Simulation summary

Task: estimate the RPBE on r2SCAN geometries result for substitutional Mg on the Cu site in amorphous Cu$_{50}$Zr$_{50}$ (mean value over the sites sampled) (remark: not checked against measurements; a learned potential made the glass; only 1 site gave a value; sites were chosen for an easy hop of the host's atom).
Answer: binding energy with an adjacent copper vacancy, positive when binding is favorable 0.43 eV

Q: What does RPBE on r2SCAN geometries give for substitutional Na on the Cu site in amorphous Cu$_{50}$Zr$_{50}$ (mean value over the sites sampled) (remark: not checked against measurements; a learned potential made the glass; some hops differ from the host atom's; only 1 site gave a value; sites were chosen for an easy hop of the host's atom)?
A: The binding energy with an adjacent copper vacancy, positive when binding is favorable is 0.11 eV.